Relaxed structures from a DFT study of EtSH adsorbed on graphite(0001)

They can include metastable forms and reference structures, such as a clean host or a free molecule. Learned potentials proposed many of the starting structures, and made any amorphous part.

A slab (C152H6S), relaxed in r2SCAN+rVV10 with the first 100 atoms held:
159
Lattice="12.2736 0 0 -6.1368 10.6293 0 0 0 28" pbc="T T F"
C 0 0 5
C 2.455 0 5
C 4.909 0 5
C 7.364 0 5
C 9.819 0 5
C 0 1.417 5
C 2.455 1.417 5
C 4.909 1.417 5
C 7.364 1.417 5
C 9.819 1.417 5
C -1.227 2.126 5
C 1.227 2.126 5
C 3.682 2.126 5
C 6.137 2.126 5
C 8.591 2.126 5
C -1.227 3.543 5
C 1.227 3.543 5
C 3.682 3.543 5
C 6.137 3.543 5
C 8.591 3.543 5
C -2.455 4.252 5
C 0 4.252 5
C 2.455 4.252 5
C 4.909 4.252 5
C 7.364 4.252 5
C -2.455 5.669 5
C 0 5.669 5
C 2.455 5.669 5
C 4.909 5.669 5
C 7.364 5.669 5
C -3.682 6.378 5
C -1.227 6.378 5
C 1.227 6.378 5
C 3.682 6.378 5
C 6.137 6.378 5
C -3.682 7.795 5
C -1.227 7.795 5
C 1.227 7.795 5
C 3.682 7.795 5
C 6.137 7.795 5
C -4.909 8.503 5
C -2.455 8.503 5
C 0 8.503 5
C 2.455 8.503 5
C 4.909 8.503 5
C -4.909 9.921 5
C -2.455 9.921 5
C 0 9.921 5
C 2.455 9.921 5
C 4.909 9.921 5
C 0 0 8.342
C 2.455 0 8.342
C 4.909 0 8.342
C 7.364 0 8.342
C 9.819 0 8.342
C 1.227 0.709 8.342
C 3.682 0.709 8.342
C 6.137 0.709 8.342
C 8.591 0.709 8.342
C 11.046 0.709 8.342
C -1.227 2.126 8.342
C 1.227 2.126 8.342
C 3.682 2.126 8.342
C 6.137 2.126 8.342
C 8.591 2.126 8.342
C 0 2.834 8.342
C 2.455 2.834 8.342
C 4.909 2.834 8.342
C 7.364 2.834 8.342
C 9.819 2.834 8.342
C -2.455 4.252 8.342
C 0 4.252 8.342
C 2.455 4.252 8.342
C 4.909 4.252 8.342
C 7.364 4.252 8.342
C -1.227 4.96 8.342
C 1.227 4.96 8.342
C 3.682 4.96 8.342
C 6.137 4.96 8.342
C 8.591 4.96 8.342
C -3.682 6.378 8.342
C -1.227 6.378 8.342
C 1.227 6.378 8.342
C 3.682 6.378 8.342
C 6.137 6.378 8.342
C -2.455 7.086 8.342
C 0 7.086 8.342
C 2.455 7.086 8.342
C 4.909 7.086 8.342
C 7.364 7.086 8.342
C -4.909 8.503 8.342
C -2.455 8.503 8.342
C 0 8.503 8.342
C 2.455 8.503 8.342
C 4.909 8.503 8.342
C -3.682 9.212 8.342
C -1.227 9.212 8.342
C 1.227 9.212 8.342
C 3.682 9.212 8.342
C 6.137 9.212 8.342
C 0.006 1.359 11.688
C 2.46 1.36 11.703
C 4.914 1.36 11.712
C 7.369 1.36 11.71
C 9.824 1.36 11.698
C 1.233 2.068 11.693
C 3.687 2.068 11.708
C 6.142 2.069 11.711
C 8.597 2.069 11.704
C 11.052 2.069 11.689
C -1.222 3.486 11.69
C 1.233 3.486 11.696
C 3.687 3.486 11.708
C 6.142 3.486 11.711
C 8.597 3.486 11.703
C 0.005 4.195 11.695
C 2.46 4.194 11.705
C 4.915 4.194 11.711
C 7.369 4.195 11.709
C 9.824 4.195 11.697
C -2.45 5.612 11.705
C 0.005 5.612 11.705
C 2.46 5.612 11.709
C 4.915 5.612 11.711
C 7.369 5.612 11.71
C -1.222 6.321 11.708
C 1.233 6.32 11.709
C 3.687 6.32 11.71
C 6.142 6.32 11.71
C 8.597 6.321 11.709
C -3.677 7.738 11.711
C -1.222 7.738 11.712
C 1.232 7.738 11.712
C 3.687 7.738 11.71
C 6.142 7.738 11.708
C -2.45 8.446 11.711
C 0.005 8.446 11.713
C 2.46 8.446 11.71
C 4.915 8.446 11.706
C 7.369 8.447 11.707
C -4.904 9.863 11.702
C -2.45 9.863 11.711
C 0.005 9.863 11.713
C 2.46 9.863 11.709
C 4.915 9.863 11.698
C -3.677 10.572 11.706
C -1.222 10.572 11.712
C 1.232 10.572 11.711
C 3.688 10.572 11.701
C 6.143 10.572 11.693
H 0.163 2.734 14.182
H 10.829 0.585 14.325
H 9.917 3.004 14.407
H -1.474 4.403 15.027
C -0.365 2.555 15.119
C -1.664 3.337 15.183
S 11.694 0.76 15.339
H 0.307 2.845 15.928
H 10.12 3.206 16.148

A slab (C152H6S), relaxed in r2SCAN+rVV10 with the first 100 atoms held:
159
Lattice="12.2736 0 0 -6.1368 10.6293 0 0 0 28" pbc="T T F"
C 0 0 5
C 2.455 0 5
C 4.909 0 5
C 7.364 0 5
C 9.819 0 5
C 0 1.417 5
C 2.455 1.417 5
C 4.909 1.417 5
C 7.364 1.417 5
C 9.819 1.417 5
C -1.227 2.126 5
C 1.227 2.126 5
C 3.682 2.126 5
C 6.137 2.126 5
C 8.591 2.126 5
C -1.227 3.543 5
C 1.227 3.543 5
C 3.682 3.543 5
C 6.137 3.543 5
C 8.591 3.543 5
C -2.455 4.252 5
C 0 4.252 5
C 2.455 4.252 5
C 4.909 4.252 5
C 7.364 4.252 5
C -2.455 5.669 5
C 0 5.669 5
C 2.455 5.669 5
C 4.909 5.669 5
C 7.364 5.669 5
C -3.682 6.378 5
C -1.227 6.378 5
C 1.227 6.378 5
C 3.682 6.378 5
C 6.137 6.378 5
C -3.682 7.795 5
C -1.227 7.795 5
C 1.227 7.795 5
C 3.682 7.795 5
C 6.137 7.795 5
C -4.909 8.503 5
C -2.455 8.503 5
C 0 8.503 5
C 2.455 8.503 5
C 4.909 8.503 5
C -4.909 9.921 5
C -2.455 9.921 5
C 0 9.921 5
C 2.455 9.921 5
C 4.909 9.921 5
C 0 0 8.342
C 2.455 0 8.342
C 4.909 0 8.342
C 7.364 0 8.342
C 9.819 0 8.342
C 1.227 0.709 8.342
C 3.682 0.709 8.342
C 6.137 0.709 8.342
C 8.591 0.709 8.342
C 11.046 0.709 8.342
C -1.227 2.126 8.342
C 1.227 2.126 8.342
C 3.682 2.126 8.342
C 6.137 2.126 8.342
C 8.591 2.126 8.342
C 0 2.834 8.342
C 2.455 2.834 8.342
C 4.909 2.834 8.342
C 7.364 2.834 8.342
C 9.819 2.834 8.342
C -2.455 4.252 8.342
C 0 4.252 8.342
C 2.455 4.252 8.342
C 4.909 4.252 8.342
C 7.364 4.252 8.342
C -1.227 4.96 8.342
C 1.227 4.96 8.342
C 3.682 4.96 8.342
C 6.137 4.96 8.342
C 8.591 4.96 8.342
C -3.682 6.378 8.342
C -1.227 6.378 8.342
C 1.227 6.378 8.342
C 3.682 6.378 8.342
C 6.137 6.378 8.342
C -2.455 7.086 8.342
C 0 7.086 8.342
C 2.455 7.086 8.342
C 4.909 7.086 8.342
C 7.364 7.086 8.342
C -4.909 8.503 8.342
C -2.455 8.503 8.342
C 0 8.503 8.342
C 2.455 8.503 8.342
C 4.909 8.503 8.342
C -3.682 9.212 8.342
C -1.227 9.212 8.342
C 1.227 9.212 8.342
C 3.682 9.212 8.342
C 6.137 9.212 8.342
C 5.01 0.05 11.712
C 7.465 0.05 11.709
C 0.101 0.051 11.689
C 2.556 0.05 11.704
C 9.92 0.05 11.697
C 0.101 1.468 11.697
C 2.555 1.467 11.708
C 5.01 1.467 11.714
C 7.465 1.467 11.712
C 9.92 1.467 11.704
C -1.126 2.175 11.703
C 1.328 2.175 11.706
C 3.783 2.176 11.713
C 6.238 2.175 11.714
C 8.693 2.175 11.711
C -1.127 3.592 11.71
C 1.328 3.593 11.711
C 3.783 3.593 11.713
C 6.238 3.593 11.714
C 8.693 3.593 11.713
C -2.354 4.301 11.713
C 0.101 4.301 11.711
C 2.555 4.301 11.712
C 5.01 4.301 11.712
C 7.465 4.301 11.713
C -2.354 5.719 11.712
C 0.101 5.719 11.712
C 2.555 5.719 11.708
C 5.01 5.719 11.705
C 7.465 5.719 11.708
C -3.581 6.427 11.708
C -1.127 6.427 11.712
C 1.328 6.427 11.709
C 3.783 6.428 11.701
C 6.237 6.427 11.701
C -3.581 7.845 11.704
C -1.126 7.845 11.711
C 1.328 7.845 11.706
C 3.783 7.845 11.69
C 6.237 7.845 11.689
C -4.808 8.553 11.693
C -2.354 8.553 11.708
C 0.101 8.553 11.71
C 2.556 8.553 11.697
C 5.01 8.553 11.683
C -4.809 9.971 11.693
C -2.354 9.971 11.709
C 0.101 9.971 11.711
C 2.556 9.971 11.701
C 5.01 9.971 11.686
H 6.331 9.123 14.146
H 3.801 9.12 14.313
H 4.514 7.63 14.953
S 11.915 0.545 15.12
C 4.435 8.712 15.101
C 5.81 9.352 15.077
H 6.44 8.99 15.891
H 3.938 8.888 16.057
H 11.386 0.667 16.35

A slab (C152H6S), relaxed in r2SCAN+rVV10 with the first 100 atoms held:
159
Lattice="12.2736 0 0 -6.1368 10.6293 0 0 0 28" pbc="T T F"
C 0 0 5
C 2.455 0 5
C 4.909 0 5
C 7.364 0 5
C 9.819 0 5
C 0 1.417 5
C 2.455 1.417 5
C 4.909 1.417 5
C 7.364 1.417 5
C 9.819 1.417 5
C -1.227 2.126 5
C 1.227 2.126 5
C 3.682 2.126 5
C 6.137 2.126 5
C 8.591 2.126 5
C -1.227 3.543 5
C 1.227 3.543 5
C 3.682 3.543 5
C 6.137 3.543 5
C 8.591 3.543 5
C -2.455 4.252 5
C 0 4.252 5
C 2.455 4.252 5
C 4.909 4.252 5
C 7.364 4.252 5
C -2.455 5.669 5
C 0 5.669 5
C 2.455 5.669 5
C 4.909 5.669 5
C 7.364 5.669 5
C -3.682 6.378 5
C -1.227 6.378 5
C 1.227 6.378 5
C 3.682 6.378 5
C 6.137 6.378 5
C -3.682 7.795 5
C -1.227 7.795 5
C 1.227 7.795 5
C 3.682 7.795 5
C 6.137 7.795 5
C -4.909 8.503 5
C -2.455 8.503 5
C 0 8.503 5
C 2.455 8.503 5
C 4.909 8.503 5
C -4.909 9.921 5
C -2.455 9.921 5
C 0 9.921 5
C 2.455 9.921 5
C 4.909 9.921 5
C 0 0 8.342
C 2.455 0 8.342
C 4.909 0 8.342
C 7.364 0 8.342
C 9.819 0 8.342
C 1.227 0.709 8.342
C 3.682 0.709 8.342
C 6.137 0.709 8.342
C 8.591 0.709 8.342
C 11.046 0.709 8.342
C -1.227 2.126 8.342
C 1.227 2.126 8.342
C 3.682 2.126 8.342
C 6.137 2.126 8.342
C 8.591 2.126 8.342
C 0 2.834 8.342
C 2.455 2.834 8.342
C 4.909 2.834 8.342
C 7.364 2.834 8.342
C 9.819 2.834 8.342
C -2.455 4.252 8.342
C 0 4.252 8.342
C 2.455 4.252 8.342
C 4.909 4.252 8.342
C 7.364 4.252 8.342
C -1.227 4.96 8.342
C 1.227 4.96 8.342
C 3.682 4.96 8.342
C 6.137 4.96 8.342
C 8.591 4.96 8.342
C -3.682 6.378 8.342
C -1.227 6.378 8.342
C 1.227 6.378 8.342
C 3.682 6.378 8.342
C 6.137 6.378 8.342
C -2.455 7.086 8.342
C 0 7.086 8.342
C 2.455 7.086 8.342
C 4.909 7.086 8.342
C 7.364 7.086 8.342
C -4.909 8.503 8.342
C -2.455 8.503 8.342
C 0 8.503 8.342
C 2.455 8.503 8.342
C 4.909 8.503 8.342
C -3.682 9.212 8.342
C -1.227 9.212 8.342
C 1.227 9.212 8.342
C 3.682 9.212 8.342
C 6.137 9.212 8.342
C 0.054 0.02 11.698
C 2.509 0.02 11.682
C 4.965 0.02 11.682
C 7.419 0.02 11.695
C 9.873 0.02 11.702
C 0.055 1.437 11.698
C 2.51 1.438 11.68
C 4.965 1.438 11.675
C 7.418 1.438 11.69
C 9.873 1.437 11.702
C -1.173 2.146 11.702
C 1.282 2.146 11.692
C 3.737 2.146 11.677
C 6.192 2.146 11.68
C 8.646 2.146 11.698
C -1.173 3.563 11.703
C 1.282 3.563 11.697
C 3.737 3.563 11.687
C 6.192 3.563 11.688
C 8.646 3.563 11.699
C -2.4 4.272 11.703
C 0.055 4.272 11.702
C 2.51 4.272 11.694
C 4.965 4.271 11.692
C 7.418 4.271 11.696
C -2.4 5.689 11.702
C 0.055 5.689 11.703
C 2.51 5.689 11.701
C 4.964 5.688 11.699
C 7.419 5.689 11.7
C -3.628 6.397 11.701
C -1.173 6.397 11.702
C 1.282 6.398 11.703
C 3.737 6.397 11.701
C 6.191 6.397 11.701
C -3.627 7.815 11.698
C -1.172 7.815 11.698
C 1.282 7.815 11.702
C 3.737 7.815 11.703
C 6.191 7.815 11.701
C -4.855 8.523 11.698
C -2.4 8.523 11.694
C 0.055 8.524 11.698
C 2.509 8.524 11.703
C 4.964 8.523 11.703
C -4.855 9.94 11.693
C -2.4 9.94 11.683
C 0.055 9.941 11.692
C 2.509 9.941 11.701
C 4.964 9.941 11.702
H 3.596 0.52 14.154
H 2.86 2.925 14.364
C 3.706 1.072 15.088
S 5.447 1.615 15.073
H 1.682 1.817 15.089
C 2.702 2.206 15.169
H 3.573 0.354 15.898
H 2.788 2.74 16.117
H 5.488 2.046 16.346

A slab (C152H6S), relaxed in r2SCAN+rVV10 with the first 100 atoms held:
159
Lattice="12.2736 0 0 -6.1368 10.6293 0 0 0 28" pbc="T T F"
C 0 0 5
C 2.455 0 5
C 4.909 0 5
C 7.364 0 5
C 9.819 0 5
C 0 1.417 5
C 2.455 1.417 5
C 4.909 1.417 5
C 7.364 1.417 5
C 9.819 1.417 5
C -1.227 2.126 5
C 1.227 2.126 5
C 3.682 2.126 5
C 6.137 2.126 5
C 8.591 2.126 5
C -1.227 3.543 5
C 1.227 3.543 5
C 3.682 3.543 5
C 6.137 3.543 5
C 8.591 3.543 5
C -2.455 4.252 5
C 0 4.252 5
C 2.455 4.252 5
C 4.909 4.252 5
C 7.364 4.252 5
C -2.455 5.669 5
C 0 5.669 5
C 2.455 5.669 5
C 4.909 5.669 5
C 7.364 5.669 5
C -3.682 6.378 5
C -1.227 6.378 5
C 1.227 6.378 5
C 3.682 6.378 5
C 6.137 6.378 5
C -3.682 7.795 5
C -1.227 7.795 5
C 1.227 7.795 5
C 3.682 7.795 5
C 6.137 7.795 5
C -4.909 8.503 5
C -2.455 8.503 5
C 0 8.503 5
C 2.455 8.503 5
C 4.909 8.503 5
C -4.909 9.921 5
C -2.455 9.921 5
C 0 9.921 5
C 2.455 9.921 5
C 4.909 9.921 5
C 0 0 8.342
C 2.455 0 8.342
C 4.909 0 8.342
C 7.364 0 8.342
C 9.819 0 8.342
C 1.227 0.709 8.342
C 3.682 0.709 8.342
C 6.137 0.709 8.342
C 8.591 0.709 8.342
C 11.046 0.709 8.342
C -1.227 2.126 8.342
C 1.227 2.126 8.342
C 3.682 2.126 8.342
C 6.137 2.126 8.342
C 8.591 2.126 8.342
C 0 2.834 8.342
C 2.455 2.834 8.342
C 4.909 2.834 8.342
C 7.364 2.834 8.342
C 9.819 2.834 8.342
C -2.455 4.252 8.342
C 0 4.252 8.342
C 2.455 4.252 8.342
C 4.909 4.252 8.342
C 7.364 4.252 8.342
C -1.227 4.96 8.342
C 1.227 4.96 8.342
C 3.682 4.96 8.342
C 6.137 4.96 8.342
C 8.591 4.96 8.342
C -3.682 6.378 8.342
C -1.227 6.378 8.342
C 1.227 6.378 8.342
C 3.682 6.378 8.342
C 6.137 6.378 8.342
C -2.455 7.086 8.342
C 0 7.086 8.342
C 2.455 7.086 8.342
C 4.909 7.086 8.342
C 7.364 7.086 8.342
C -4.909 8.503 8.342
C -2.455 8.503 8.342
C 0 8.503 8.342
C 2.455 8.503 8.342
C 4.909 8.503 8.342
C -3.682 9.212 8.342
C -1.227 9.212 8.342
C 1.227 9.212 8.342
C 3.682 9.212 8.342
C 6.137 9.212 8.342
C 0.071 1.342 11.692
C 2.526 1.342 11.706
C 4.981 1.342 11.716
C 7.436 1.342 11.715
C 9.891 1.342 11.705
C -1.156 2.05 11.702
C 1.298 2.051 11.701
C 3.754 2.051 11.713
C 6.208 2.051 11.716
C 8.663 2.05 11.713
C -1.156 3.468 11.711
C 1.299 3.468 11.711
C 3.754 3.468 11.715
C 6.208 3.468 11.716
C 8.663 3.468 11.715
C -2.383 4.176 11.715
C 0.071 4.177 11.713
C 2.526 4.177 11.714
C 4.981 4.177 11.715
C 7.436 4.176 11.716
C -2.383 5.594 11.716
C 0.072 5.594 11.716
C 2.526 5.594 11.716
C 4.981 5.594 11.712
C 7.435 5.594 11.714
C -3.611 6.302 11.714
C -1.156 6.303 11.717
C 1.299 6.303 11.716
C 3.754 6.303 11.712
C 6.208 6.302 11.709
C -3.611 7.72 11.711
C -1.156 7.72 11.717
C 1.299 7.72 11.716
C 3.754 7.72 11.706
C 6.207 7.72 11.7
C -4.838 8.428 11.702
C -2.383 8.428 11.714
C 0.072 8.428 11.717
C 2.526 8.428 11.711
C 4.98 8.429 11.694
C -4.839 9.846 11.697
C -2.383 9.846 11.713
C 0.072 9.846 11.717
C 2.527 9.845 11.709
C 4.981 9.846 11.688
C -6.066 10.554 11.687
C -3.611 10.554 11.705
C -1.156 10.554 11.716
C 1.299 10.554 11.714
C 3.754 10.554 11.699
H 1.374 0.609 14.423
H 6.514 8.785 14.367
H -0.2 1.372 14.652
C 0.659 0.951 15.175
S 5.511 9.091 15.208
H 1.137 1.744 15.755
C -5.898 10.438 16.081
H -5.046 10.02 16.618
H 11.792 0.146 16.828

A slab (C150), relaxed in r2SCAN+rVV10 with the first 100 atoms held:
150
Lattice="12.2736 0 0 -6.1368 10.6293 0 0 0 24" pbc="T T F"
C 0 0 5
C 2.455 0 5
C 4.909 0 5
C 7.364 0 5
C 9.819 0 5
C 0 1.417 5
C 2.455 1.417 5
C 4.909 1.417 5
C 7.364 1.417 5
C 9.819 1.417 5
C -1.227 2.126 5
C 1.227 2.126 5
C 3.682 2.126 5
C 6.137 2.126 5
C 8.591 2.126 5
C -1.227 3.543 5
C 1.227 3.543 5
C 3.682 3.543 5
C 6.137 3.543 5
C 8.591 3.543 5
C -2.455 4.252 5
C 0 4.252 5
C 2.455 4.252 5
C 4.909 4.252 5
C 7.364 4.252 5
C -2.455 5.669 5
C 0 5.669 5
C 2.455 5.669 5
C 4.909 5.669 5
C 7.364 5.669 5
C -3.682 6.378 5
C -1.227 6.378 5
C 1.227 6.378 5
C 3.682 6.378 5
C 6.137 6.378 5
C -3.682 7.795 5
C -1.227 7.795 5
C 1.227 7.795 5
C 3.682 7.795 5
C 6.137 7.795 5
C -4.909 8.503 5
C -2.455 8.503 5
C 0 8.503 5
C 2.455 8.503 5
C 4.909 8.503 5
C -4.909 9.921 5
C -2.455 9.921 5
C 0 9.921 5
C 2.455 9.921 5
C 4.909 9.921 5
C 0 0 8.342
C 2.455 0 8.342
C 4.909 0 8.342
C 7.364 0 8.342
C 9.819 0 8.342
C 1.227 0.709 8.342
C 3.682 0.709 8.342
C 6.137 0.709 8.342
C 8.591 0.709 8.342
C 11.046 0.709 8.342
C -1.227 2.126 8.342
C 1.227 2.126 8.342
C 3.682 2.126 8.342
C 6.137 2.126 8.342
C 8.591 2.126 8.342
C 0 2.834 8.342
C 2.455 2.834 8.342
C 4.909 2.834 8.342
C 7.364 2.834 8.342
C 9.819 2.834 8.342
C -2.455 4.252 8.342
C 0 4.252 8.342
C 2.455 4.252 8.342
C 4.909 4.252 8.342
C 7.364 4.252 8.342
C -1.227 4.96 8.342
C 1.227 4.96 8.342
C 3.682 4.96 8.342
C 6.137 4.96 8.342
C 8.591 4.96 8.342
C -3.682 6.378 8.342
C -1.227 6.378 8.342
C 1.227 6.378 8.342
C 3.682 6.378 8.342
C 6.137 6.378 8.342
C -2.455 7.086 8.342
C 0 7.086 8.342
C 2.455 7.086 8.342
C 4.909 7.086 8.342
C 7.364 7.086 8.342
C -4.909 8.503 8.342
C -2.455 8.503 8.342
C 0 8.503 8.342
C 2.455 8.503 8.342
C 4.909 8.503 8.342
C -3.682 9.212 8.342
C -1.227 9.212 8.342
C 1.227 9.212 8.342
C 3.682 9.212 8.342
C 6.137 9.212 8.342
C 0.066 0.073 11.705
C 2.521 0.073 11.705
C 4.976 0.073 11.705
C 7.43 0.073 11.705
C 9.885 0.073 11.705
C 0.066 1.491 11.705
C 2.521 1.491 11.705
C 4.976 1.491 11.705
C 7.431 1.491 11.705
C 9.885 1.491 11.705
C -1.161 2.199 11.705
C 1.294 2.199 11.705
C 3.748 2.199 11.705
C 6.203 2.199 11.705
C 8.658 2.199 11.705
C -1.161 3.617 11.705
C 1.294 3.617 11.705
C 3.748 3.617 11.705
C 6.203 3.617 11.705
C 8.658 3.617 11.705
C -2.388 4.325 11.705
C 0.066 4.325 11.705
C 2.521 4.325 11.705
C 4.976 4.325 11.705
C 7.43 4.325 11.705
C -2.388 5.742 11.705
C 0.066 5.742 11.705
C 2.521 5.742 11.705
C 4.976 5.742 11.705
C 7.431 5.742 11.705
C -3.616 6.451 11.705
C -1.161 6.451 11.705
C 1.294 6.451 11.705
C 3.748 6.451 11.705
C 6.203 6.451 11.705
C -3.616 7.868 11.705
C -1.161 7.868 11.705
C 1.294 7.868 11.705
C 3.748 7.868 11.705
C 6.203 7.868 11.705
C -4.843 8.577 11.705
C -2.388 8.577 11.705
C 0.066 8.577 11.705
C 2.521 8.577 11.705
C 4.976 8.577 11.705
C -4.843 9.994 11.705
C -2.388 9.994 11.705
C 0.066 9.994 11.705
C 2.521 9.994 11.705
C 4.976 9.994 11.705
